Simulation summary

crystal  case  theory  remark  result
Si-terminated IrSi(011) slab with C substituted at one Si site 4.5 Å below the surface  b < a < c setting  rev-vdW-DF2  this method missed its lab check on pure metals  substitution energy (C taken from gaseous CH4 minus 2 H2, Si returned to solid Si) 4.97 eV
one P atom filling a single Mo vacancy 5.0 Å beneath the Si-terminated (112) facet of tetragonal-phase MoSi₂  -  RPBE on rescaled rev-vdW-DF2 geometries  the same calculation in rev-vdW-DF2 missed its lab check on pure metals  substitution energy (P taken from gaseous PH3 minus 3/2 H2, Mo returned to solid Mo) 4.62 eV
N in place of one Si atom 3.3 Å below the Ni/Si-terminated NiSi(010) surface  axes b < a < c  rev-vdW-DF2  this method missed its lab check on pure metals  substitution energy (N taken from gaseous NH3 minus 3/2 H2, Si returned to solid Si) 3.66 eV; segregation energy (from the like site 5.0 Å deep, negative if this site is favored) -0.06 eV
single Mg-for-Pt substitution 1.0 Å under the terminating Si plane of PtSi(011)  indexed with b < a < c, Mg off-site after relaxation  r2SCAN+rVV10 on rescaled rev-vdW-DF2 geometries  the same calculation in rev-vdW-DF2 missed its lab check on pure metals  substitution energy (Mg taken from solid Mg, Pt returned to solid Pt) 0.74 eV; segregation energy (from the like site 4.0 Å deep, negative if this site is favored) -1.02 eV
Pd(100) slab with a single S-for-Pd substitution at 3.9 Å depth  -  rev-vdW-DF2  this method missed its lab check on pure metals  substitution energy (S taken from gaseous H2S minus H2, Pd returned to solid Pd) -0.10 eV
Si-terminated NbSi₂(101̄2) slab with Al substituted at one Si site 0.4 Å below the surface  -  rev-vdW-DF2  this method missed its lab check on pure metals  substitution energy (Al taken from solid Al, Si returned to solid Si) 0.30 eV; segregation energy (from the like site 4.1 Å deep, negative if this site is favored) -0.05 eV
Mo(100) slab with a single B-for-Mo substitution at 1.4 Å depth  -  BEEF-vdW on rescaled rev-vdW-DF2 geometries  the same calculation in rev-vdW-DF2 missed its lab check on pure metals; a whole plane shifted sideways, so it may depend on the slab's size  substitution energy (B taken from gaseous BH3 minus 3/2 H2, Mo returned to solid Mo) -0.27 eV; segregation energy (from the like site 4.6 Å deep, negative if this site is favored) -1.72 eV
S in place of one Si atom 4.5 Å below the Si-terminated CoSi2(111) surface  -  BEEF-vdW on rescaled rev-vdW-DF2 geometries  the same calculation in rev-vdW-DF2 missed its lab check on pure metals; the thin clean slab is slightly more stable with its upper planes slid  substitution energy (S taken from gaseous H2S minus H2, Si returned to solid Si) 1.09 eV; segregation energy (from the like site 6.1 Å deep, negative if this site is favored) 0.01 eV